Simulation summary

We ran rev-vdW-DF2 on the TiCl₂(a) → TiCl(a) + Cl(a) step on the C49-TiSi₂(021) slab terminated by Si (bulk cell with a < c < b) (remark: this method missed its lab check) and found that its transition-state energy relative to the adsorbed reactant is 0.29 eV. When the reaction SiMe3(NMe2) → SiMe3* + NMe2* (dissociative adsorption) on β-Ga₂O₃(010), bare (A = 1.37 nm² per surface cell) is calculated with r²SCAN+rVV10 (remark: not checked against measurements), the adsorption energy before reaction (negative if bound) is -2.08 eV and the reaction energy with the separated reactants as the zero of energy, to the product is -3.49 eV.